Simulation summary

Q: What does r2SCAN give for ordered PbZr0.5Ti0.5O3 in #123?
A: The mean atomic volume is 13.4 Å³/atom.

Task: estimate the r2SCAN result for K2TaBr6 in #225 (+1.5% equibiaxial strain in (001)).
Answer: mean atomic volume 32.3 Å³/atom

Q: What does LDA give for Sr2CaPBi in P4/mmm (at 6 GPa)?
A: The mean atomic volume is 29.6 Å³/atom.

Task: estimate the PET-OMAD-S (machine-learned potential) result for Hg2PbBi5 in Cm (+0.8% biaxial strain in the (010) plane).
Answer: mean atomic volume 29.2 Å³/atom